Simulation summary

* AlInCu2S2Te2 (space group P1, no. 1): HSE06 calculated bandgap 1.65 eV
* MoCrP2 (space group P-6m2, no. 187), m/n superlattice, m = 4, n = 4: HSEsol calculated bandgap 0.00 eV